Calculated properties

Crystal & Symmetry & Case & Functional & Remark & Result & lab value \\
\hline
ordered AgMg2GaSe3.5S0.5 & Pm & - & DFT (r2SCAN) & - & mean electron mass 0.19 m_e & - \\
ordered Ta0.25Nb0.75As0.25P0.75 & Cm & neutral P vacancy defect (site 3 of 3), 24-atom supercell, referenced to the pure elements & PET-OMat-S (machine-learned potential) & - & defect formation energy 4.1 eV & - \\
Sb2Te3 & R-3m & neutral Sb vacancy defect, 35-atom supercell, Sb-rich conditions & PBE+D3(BJ) & - & defect formation energy 1.6 eV & - \\
ordered W0.5Mo0.5S0.5Te1.5 & P3m1 & - & DFT-PBE & - & calculated widest gap near the Fermi level 0.458 eV; calculated gap between filled and empty levels 0.458 eV & - \\
HfZr2N3 & Cm & neutral N vacancy defect (site 1 of 6), 36-atom supercell, referenced to the pure elements & r2SCAN+D3(BJ)-ATM & doubtful: it includes the strain energy of another functional's geometry & defect formation energy 3.8 eV & - \\
TiGaAl & I-4m2 & Zn atom occupying an Al lattice site (next to 8 Al and 4 Ti), site fraction 1/8 & DFT-PBE & - & substitution energy 0.2 eV & - \\
Ti & - & thin (111)-oriented layer, approx. thickness 14 Å, Ta instead of the outermost Ti & DFT-PBE & - & mean distance to the nearest neighbour 2.888 Å; height between the outermost atoms 11.88 Å; distance from a replaced site to the nearest atom of the rest of the film 2.915 Å & - \\
Cs & - & thin (110)-oriented layer, around 8 Å in thickness & r2SCAN+D3(BJ) & - & density of states within about 0.2 eV of the Fermi level 1.092 states/eV per atom & - \\
ordered In0.75Ga0.25Se0.75S0.25 & P3m1 & Cd atom occupying an In lattice site (next to 1 In and 3 S), Cd doping level: 8.33% & PBE+D4 & doubtful & net spin moment of the cell 0.218 μB; largest spin moment on one atom 0.043 μB & - \\
In2Al3As5 & C2 & neutral In-on-As antisite (site 3 of 3), 40-atom cell & PBE0 & doubtful & calculated widest gap near the Fermi level 1.230 eV; net spin moment of the cell 2 μB; largest spin moment on one atom 0.305 μB & - \\
Sc2Ge2S5 & P-3m1 & Mg atom occupying a Sc lattice site, site fraction 1/8 & rev-vdW-DF2 & - & substitution energy 2.4 eV & - \\
Sc3Cd & P63/mmc & (0001) surface, 10.4 Å film & PET-OMat-S (machine-learned potential) & - & surface energy 1.1 J/m2 & - \\
TaWO4 & P-6m2 & Nb atom occupying a Ta lattice site, site fraction 1/4 & rVV10 & - & lattice constant a 2.930 Å; lattice constant c 9.821 Å; mean distance from the doped site to its 6 nearest neighbours 2.105 Å; change in volume per atom 0.116 % & - \\
Mn3Al & Fm-3m & (110) face, d_slab = 8.1 Å & DFT-PBE & not the ground state; doubtful & work function 4.8 eV & - \\
moganite (SiO2) & - & (001) face, d_slab = 3.4 Å & DFT-PBEsol & - & electron affinity 3.7 eV & SiO2 (phase not stated): electron affinity = 0.9 eV \\
SnGe2O6 & C2/c & vanadium atom occupying a Sn lattice site, site fraction 1/4 & DFT (r2SCAN) & - & net spin moment of the cell 1 μB & - \\